Computed values

Crystal & Case & Functional & Remark & Smallest bonded Hf–O distance [Å] & Distance from Hf to its farthest bonded O neighbor [Å] \\
\hline
hydroxylated (-111) facet of m-HfO2 bearing 2.3 terminal and 2.3 bridging OH groups plus 2.3 adsorbed H2O per nm² & surface Hf atom (bonded to 8 O; 2.1 Å below the adsorbate-free surface's top heavy atom) beside reacted F2 (split into 2 × F (on Hf)), surface coverage 0.76 nm⁻² & r²SCAN+rVV10 & other products may be lower & 2.09 & 2.32 \\